crystal	space group	case	theory	remark	result	experiment
Ca2Cu7Al3	P2/m	-	r2SCAN	-	volume 15.7 Å³/atom	-
Ag2ZnSiO4	Pc	(010) surface	r2SCAN	-	E_ads (H2O, metal/metalloid ion site) -0.83 eV; E_ads (NH3, metal/metalloid ion site) -1.10 eV; E_ads(H2O) − E_ads(NH3) on a metal or metalloid ion 0.27 eV	-
silver diphosphide	P21/c	-	derived from HSE06, and from the study of doping limits (r²SCAN, against HSE06's band edges)	-	separation of the n-type and p-type Fermi-level pinning energies 2.05 eV	-
Pd4Pt4Cd	I4/mmm	-	r2SCAN	-	bulk modulus 206 GPa	-
Cd2Ge2AsP3	C2	-	HSE06	-	calculated minimum direct band gap 1.35 eV; calculated band-gap energy (incl. SOC) 1.33 eV	-
Y2ZnTe	Cmcm	-	r2SCAN	the magnetic order is undecided	highest magnetic moment on any atom 0.10 Bohr magnetons; magnetization 0.05 T; absolute DOS spin polarization at EF 15 %; energy gain of the FM state over the most stable alternative spin configuration 2 meV per magnetic atom	-
Ti	Pm-3n	(100) surface	r2SCAN	-	E_vac − EF 3.80 eV	Ti (P63/mmc): work function = 4.1 eV (approximate value, photoelectric threshold)
NiCoAs2S2(001) surface	P21	-	RPBE	-	DFT (RPBE) adsorption energy for N* 1.49 eV	-